Formula  Functional  Remark  Result
67HfO2–27TiO2–6ZnO glass (mol%)  r2SCAN with HSE06's shift  a learned potential made the glass  calculated optical band gap (Tauc) 4.31 eV; refractive index n at λ = 633 nm 2.155
amorphous Zr62Al20Si18 oxide  r2SCAN+rVV10  a learned potential made the glass  density ρ 4.508 g/cc; Young's modulus (Y) 119 GPa; avg. CN of cations 5.57; average bond length d_avg 2.011 Å; energy of formation ΔE_f -3.43 eV per atom